{"formula": "H_i at the NiSi(101)/Si(111) interface", "case": "1.95×10¹⁴ per cm²", "xc": "HSE06", "remark": "an idealized interface; the same calculation in r2SCAN failed its lab check", "energy change on moving from the main interface site to an interstitial site in the bulk of silicon [eV]": 1.81, "energy of an interstitial at the interface relative to the main interface site [eV]": 0.00, "E_rel of an interstitial in the NiSi interior vs. the main interface site [eV]": 0.96}
{"formula": "Si→Ga substitution at the TiSi(101)/Si(001) junction interface", "case": "1.69×10¹⁴ per cm²", "xc": "HSE06", "remark": "a nearly equal site gives another shift; an idealized interface; the same calculation in r2SCAN failed its lab check", "energy with respect to the main interfacial site when replacing Si in the silicon interior [eV]": 1.11, "energy difference ΔE (substitutional site in the 3rd Si atomic plane minus main interfacial site) [eV]": 0.58, "relative energy E_rel on a lattice site in the 1st atomic plane of Si (main interface site taken as zero) [eV]": 0.00, "energy with respect to the main interfacial site when replacing silicon in the first atomic layer of TiSi [eV]": -0.02, "E_rel (Si site, TiSi interior, main interface site = 0) [eV]": 0.70}
{"formula": "indium substituting for silicon at the Al(001)/Si(001) interface", "case": "1.69×10¹⁴ per cm²", "xc": "HSE06", "remark": "another sort of site lies lower; the contact is strongly strained; a lone dopant may differ; an idealized interface; the same calculation in r2SCAN failed its lab check", "energy with respect to the main interfacial site when replacing Si in the silicon interior [eV]": 1.19, "energy difference ΔE (substitutional site in the 3rd Si atomic plane minus main interfacial site) [eV]": 0.82, "relative energy E_rel on a lattice site in the 1st atomic plane of Si (main interface site taken as zero) [eV]": 0.00, "relative energy E_rel on a lattice site in the 1st atomic plane of Al (main interface site taken as zero) [eV]": -0.34}
{"formula": "nitrogen occupying the germanium site at the interface of GaAs grown on (001)-oriented germanium", "case": "1.55×10¹⁴ per cm²", "xc": "r2SCAN", "energy with respect to the main interfacial site when replacing Ge in the germanium interior [eV]": 0.39, "E(Ge site, 7th Ge atomic layer) − E(main interface site) [eV]": 0.39, "energy difference ΔE (substitutional site in the 3rd Ge atomic plane minus main interfacial site) [eV]": 0.42, "relative energy (Ge site in the 2nd Ge atomic layer vs. main interface site) [eV]": 0.00}
{"formula": "In in place of Ga at the interface of NiAl(001) on GaAs(001)", "case": "1.56×10¹⁴ per cm²", "xc": "r2SCAN", "remark": "an idealized interface; this method failed its lab check on Si and Ge", "E_rel (Ga site, GaAs interior, main interface site = 0) [eV]": 0.09, "energy at the Ga site in the sixth atomic layer of GaAs relative to the main interface site [eV]": 0.09, "impurity energy on the Ga sublattice in the fourth atomic plane of GaAs, referenced to the principal interfacial site [eV]": 0.08, "energy at the Ga site in the second atomic layer of GaAs relative to the main interface site [eV]": 0.00}
{"formula": "substitutional C at the SiO2/Si(001) interface, Si site, graded interface model", "case": "1.69×10¹⁴ per cm²", "xc": "r2SCAN", "remark": "energies inside the oxide are probably several eV too high; an idealized interface; this method failed its lab check", "E_rel (O site, SiO2 interior, main interface site = 0) [eV]": 2.59}
{"formula": "In0.5Al0.5As/InP(001) heterojunction with an interfacial Cl interstitial", "case": "1.43×10¹⁴ per cm²", "xc": "r2SCAN", "remark": "a nearly equal site gives another shift", "E_rel of an interstitial in the InP interior vs. the main interface site [eV]": 0.73, "energy of an interstitial at the interface relative to the main interface site [eV]": 0.00, "E_rel of an interstitial in the In0.5Al0.5As interior vs. the main interface site [eV]": -0.09}
{"formula": "C54-TiSi2(111) on Si(001) with an copper interstitial at the interface", "case": "1.12×10¹⁴ per cm²", "xc": "r2SCAN", "remark": "another sort of site lies lower; an idealized interface; this method failed its lab check", "energy change on moving from the main interface site to an interstitial site in the bulk of silicon [eV]": 1.68, "energy of an interstitial at the interface relative to the main interface site [eV]": 0.00, "relative energy E_rel on a lattice site in the 1st atomic plane of Si (main interface site taken as zero) [eV]": -0.36, "energy change on moving the impurity from the main interface site to a substitutional Ti site in the second atomic plane of C54-TiSi2 [eV]": -0.47, "ΔE(X_Si, bulk C54-TiSi2), referenced to the main interface site [eV]": 1.37, "relative energy of the interstitial in the interior of C54-TiSi2 (main interface site = 0) [eV]": 1.71}